DFT results

When Hf2NbHgB4 (P-6m2) (elements: Hf and Nb) is calculated with r²SCAN, the energy of the cheapest swap of Hf and Nb is -0.17 eV.